First-principles data

A nearest-neighbor Be(Si)–B(Si) pair in 4H-SiC (P6_3mc, No. 186) (4H polytype, charge 0, spin 1/2, on the hexagonal site of Si and the hexagonal site of Si, about C1 symmetry, nucleus: C with 4 Si at 1.89 to 1.93 Å, 3.06 Å from the atom with the most spin) was studied in r²SCAN on HSE06 geometries (remark: the cell is far too small for this state; in a test radical the isotropic part was over 25% off the all-electron value), where its isotropic ¹³C hyperfine coupling constant equals 4.82 MHz and its dipolar part of the ¹³C hyperfine interaction, (A∥ − A_iso)/2 equals 3.12 MHz.